crystal  case  method  remark  Ta 4f7/2 core-level binding energy (CLBE, Fermi-level reference, aligned to one measured peak) [eV]  tantalum 4f7/2 core-electron binding energy shift (ΔCEBE) from the same level in the substrate [eV]  initial-state term of ΔEB(Ta 4f7/2) relative to the substrate line [eV]  final-state term of ΔEB(Ta 4f7/2) relative to the substrate peak [eV]
clean Ta(110) surface  surface Ta atom (bonded to 10 Ta, and to Hf of the adsorbate; 0.1 Å below the adsorbate-free surface's top heavy atom) beside the adsorbed product of the step Hf(NMe2)4 → Hf(NMe2)3* + NMe2*, coverage 0.81 × 10¹⁴ cm⁻²  r²SCAN ΔSCF on r²SCAN+rVV10 geometries  its lab check passed, but had no case like this; the product may have lower forms  21.71  0.14  0.16  -0.02